Calculated properties

We ran r2SCAN on interstitial N at the Σ9 (221)[1$\bar{1}$0] STGB in NiAl (CsCl type) (one solute atom per 0.74 nm²) (remark: not checked against measurements; may not be fully relaxed; the cut leaves faces that lie above the crystal's plain ones) and found that its Rice-Wang change in the work of separation per solute atom (negative if embrittling) (solute at its most stable site on either fracture surface) is -0.77 eV, its change in the work of separation per area (solute at its most stable site on either fracture surface) is -0.17 J/m² and its free-surface segregation energy from an interstitial site in bulk NiAl (negative if bound) (solute at its most stable site on either fracture surface) is -2.13 eV.
We ran RPBE on Sn at the Σ5 (310)[001] symmetric tilt grain boundary in fcc Rh (one solute atom per 0.91 nm²) (remark: only its sign in r2SCAN was checked against measurements) and found that its Rice-Wang change in the work of separation per solute atom (negative if embrittling) (solute at its most stable site on either fracture surface) is -1.13 eV.
When Sn at the Σ9 (114)[1-10] symmetric tilt grain boundary in bcc Mo (one solute atom per 0.84 nm²) is calculated with PBEsol (remark: only its sign in r2SCAN was checked against measurements), the Rice-Wang change in the work of separation per solute atom (negative if embrittling) (solute left where the cleavage finds it) is -1.25 eV.
We ran r2SCAN on Cu_Al at the Σ3 (111)[1$\bar{1}$0] STGB in CsCl-type RuAl (one solute atom per 0.62 nm²) (remark: not checked against measurements; the fracture surfaces are metastable) and found that its Rice-Wang change in the work of separation per solute atom (negative if embrittling) (solute at its most stable site on either fracture surface) is -0.19 eV, its change in the work of separation per area (solute at its most stable site on either fracture surface) is -0.05 J/m² and its free-surface segregation energy from a substitutional site in bulk RuAl (negative if bound) (solute at its most stable site on either fracture surface) is -0.84 eV.
We ran PBEsol on Cl substituting for Cu at the metastable form of the Σ5 (310)[001] symmetric tilt grain boundary in θ-CuAl2 (one solute atom per 0.91 nm²) (remark: not checked against measurements; a lower structure may exist) and found that its Rice-Wang change in the work of separation per solute atom (negative if embrittling) (solute at its most stable site on either fracture surface) is -2.09 eV.
We ran RPBE on sigma-5 (210)[001] symmetric tilt grain boundary in fcc Cu with Ge impurity (one solute atom per 0.86 nm²) (remark: only its sign in r2SCAN was checked against measurements) and found that its Rice-Wang change in the work of separation per solute atom (negative if embrittling) (solute at its most stable site on either fracture surface) is -0.41 eV.
We ran RPBE on Mn at the Mo/TiN coincidence phase boundary, (110) plane of Mo against the Ti-terminated (111) plane of TiN (one solute atom per 0.98 nm², matched at 14:13 surface cells, rotated by 0.8°, TiN strained by 0.2% and -2.7%) (remark: the same calculation in r2SCAN missed its lab check; an idealized interface, with no sites tried inside the TiN) and found that its Rice-Wang change in the work of separation per solute atom (negative if embrittling) (solute on the TiN fracture surface) is 0.28 eV.
We ran r2SCAN on Si in place of an interfacial Sc atom in the Al$_{3}$Sc(111)/Ti(0001) coincidence cell (one solute atom per 0.87 nm², matched at 1:4 surface cells, rotated by 0°, Ti strained by -1.6% and -1.6%) (remark: this method missed its lab check; an idealized interface, with no sites tried inside the Ti; the conductor would break within itself first) and found that its Rice-Wang change in the work of separation per solute atom (negative if embrittling) (solute on the Ti fracture surface) is 0.84 eV and its change in the work of separation per area (solute on the Ti fracture surface) is 0.16 J/m².
When C substituting for Si at the coincidence interface of B20 CoSi(001) with N-terminated TiN(111) (one solute atom per 1.15 nm², matched at 6:15 surface cells, rotated by 0°, TiN strained by 1.5% and -2.4%) is calculated with RPBE (remark: the same calculation in r2SCAN missed its lab check; an idealized interface, with no sites tried inside the TiN; the host has moments that may be an artifact; the interface was relaxed in a higher electronic state), the Rice-Wang change in the work of separation per solute atom (negative if embrittling) (solute on the CoSi fracture surface) is 0.43 eV.
When F at the coherent interface of W(001) with TiN(001) (one solute atom per 0.80 nm², matched at 1:1 surface cells, rotated by 0°, TiN strained by 5.9% and 5.9%) is calculated with r2SCAN (remark: this method missed its lab check; an idealized interface, with no sites tried inside the TiN; a lower, rearranged form isn't counted; the host has moments that may be an artifact), the Rice-Wang change in the work of separation per solute atom (negative if embrittling) (solute on the TiN fracture surface) is -4.84 eV and the change in the work of separation per area (solute on the TiN fracture surface) is -0.97 J/m².
We ran r2SCAN on Cl substituting for Al at the metastable form of the coincidence interface of IrAl(110) with O-terminated α-quartz SiO2(0001) (one solute atom per 1.27 nm², matched at 10:6 surface cells, rotated by 0°, SiO2 strained by 1.4% and -0.6%) (remark: this method missed its lab check; an idealized interface, with no sites tried inside the SiO2; the partner has distorted; the clean interface may be only metastable; the host has moments that may be an artifact; a lower, rearranged form isn't counted; the conductor would break within itself first; the fracture surfaces are metastable; the bare oxygen-rich face may have a lower form) and found that its Rice-Wang change in the work of separation per solute atom (negative if embrittling) (solute on the IrAl fracture surface) is -4.57 eV and its change in the work of separation per area (solute on the IrAl fracture surface) is -0.58 J/m².
We ran r2SCAN on P segregated to the coincidence interface between Ru(0001) and Ta-terminated TaN(0001) in the WC structure (one solute atom per 1.01 nm², matched at 16:13 surface cells, rotated by 13.9°, TaN strained by 2.2% and 2.2%) (remark: this method missed its lab check; an idealized interface, with no sites tried inside the TaN; the host has moments that may be an artifact; the conductor would break within itself first) and found that its Rice-Wang change in the work of separation per solute atom (negative if embrittling) (solute on the Ru fracture surface) is -1.15 eV and its change in the work of separation per area (solute on the Ru fracture surface) is -0.18 J/m².
When Ru at the coincidence interface of Ir(111) with Ti-terminated TiN(111) (one solute atom per 1.02 nm², matched at 16:13 surface cells, rotated by 13.9°, TiN strained by 0.8% and 0.8%) is calculated with r2SCAN (remark: this method missed its lab check; an idealized interface, with no sites tried inside the TiN; the conductor would break within itself first), the Rice-Wang change in the work of separation per solute atom (negative if embrittling) (solute on the Ir fracture surface) is -0.13 eV and the change in the work of separation per area (solute on the Ir fracture surface) is -0.02 J/m².
We ran r2SCAN on substitutional S on Co sites at the CoAl(110)/3C-SiC(111) interface (Si-terminated SiC) (one solute atom per 0.90 nm², matched at 8:11 surface cells, rotated by 12.4°, SiC strained by 3.1% and -3.3%) (remark: this method missed its lab check; an idealized interface, with no sites tried inside the SiC; the host has moments that may be an artifact; the interface was relaxed in a higher electronic state; includes a transfer of charge that parted faces wouldn't have) and found that its Rice-Wang change in the work of separation per solute atom (negative if embrittling) (solute on the SiC fracture surface) is -1.73 eV and its change in the work of separation per area (solute on the SiC fracture surface) is -0.31 J/m².
When Ta at the Σ5 (210)[001] symmetric tilt grain boundary in fcc Ir (one solute atom per 0.83 nm²) is calculated with RPBE (remark: only its sign in r2SCAN was checked against measurements; the fracture surfaces are metastable), the Rice-Wang change in the work of separation per solute atom (negative if embrittling) (solute at its most stable site on either fracture surface) is -0.13 eV.
We ran r2SCAN on the interfacial nitrogen interstitial in coincidence-matched C54-TiSi$_{2}$(001)/TiN(111) with the TiN slab terminated by Ti (one solute atom per 1.38 nm², matched at 7:19 surface cells, rotated by 4.2°, TiN strained by -3.1% and -3.6%, with a the shortest axis and c the longest) (remark: this method missed its lab check; an idealized interface, with no sites tried inside the TiN; may not be fully relaxed; the host has moments that may be an artifact; the interface was relaxed in a higher electronic state; the conductor would break within itself first) and found that its Rice-Wang change in the work of separation per solute atom (negative if embrittling) (solute on the TiN fracture surface) is -0.72 eV and its change in the work of separation per area (solute on the TiN fracture surface) is -0.08 J/m².